Calculated properties

Calculations on the initial uptake of bis(ethylcyclopentadienyl)ruthenium with no inhibitor on bare Cu(110) against SiOCH (modelled by methylated amorphous SiO2 with 2.8 Si-CH3 and 1.4 OH per nm²) (P_prec = 10 Pa) with transition-state theory on optB88-vdW//r²SCAN+rVV10 (no better than guessing on published processes) (remark: r2SCAN+rVV10 missed its lab check on sticking probabilities; first steps on ideal surfaces, not a film's selectivity; one patch of a glass that a learned potential made; the limits are for a further step that takes 1 s or no time; the slab may have a lower form; this approach missed its lab check on selectivity; uptake on Cu(110) may be too high; uptake on SiOCH may be too high) yield a lower limit of log10 of the uptake rate on Cu(110) over that on SiOCH (150 °C) of 11.9 and a upper limit of log10 of the uptake rate on Cu(110) over that on SiOCH (150 °C) of 15.6.